compound	symmetry	measured	method	energy of formation [eV per atom]
SnMoTi<sub>2</sub>	No. 63	-	r²SCAN	-0.37
Rh<sub>6</sub>Ca<sub>5</sub>Sb<sub>6</sub>	No. 229	-	r²SCAN	-0.85
IrAgS<sub>2</sub>	No. 160	-	r²SCAN	-0.33
IrGeP	P213	-	r²SCAN	-0.26
Li<sub>4</sub>NH	No. 88	-	r2SCAN+rVV10	-0.47
Sn<sub>2</sub>Mg	No. 141	-	r²SCAN	0.03
CoLuSi<sub>3</sub>	No. 65	-	r²SCAN	-0.59
Ga<sub>2</sub>ZnRh<sub>3</sub>	No. 164	-	r²SCAN	-0.72
Li2RuSi	I4/mmm	-	GGA-PBEsol	-0.37
SiB<sub>3</sub>N<sub>3</sub>H<sub>4</sub>	No. 31	-	r2SCAN+rVV10	-0.76
RhZn<sub>3</sub>CuO<sub>5</sub>	No. 156	-	r²SCAN	-1.28
PbO	P213	PbO (β (yellow)): formation enthalpy = -51.94 kcal/mol (298 K)	r²SCAN	-1.19
Nb<sub>2</sub>SiAs	No. 194	-	r²SCAN	-0.54
BePtOs<sub>2</sub>	No. 99	-	r²SCAN	-0.18
ordered AgAlTe<sub>1.5</sub>S<sub>0.5</sub>	No. 5	-	r2SCAN+rVV10	-0.50
HfLuC<sub>2</sub>	No. 166	-	r²SCAN	-0.69
Os<sub>2</sub>TaDy	No. 225	-	r²SCAN	-0.28
TlTe3	Cmcm	-	r2SCAN+rVV10	-0.06
Cs2KWO3F3	R3m	-	r²SCAN	-2.79
KPtC3Sb	P-3m1	-	r²SCAN	-0.24
YNaGeSe<sub>4</sub>	No. 4	-	r²SCAN	-1.22
PdNa<sub>2</sub>Br<sub>6</sub>	No. 162	-	r2SCAN+rVV10	-0.94
CsBa(CO3)F	P-6m2	-	r²SCAN	-2.58
ZnNa<sub>2</sub>GeO<sub>4</sub>	No. 7	-	r2SCAN+rVV10	-1.92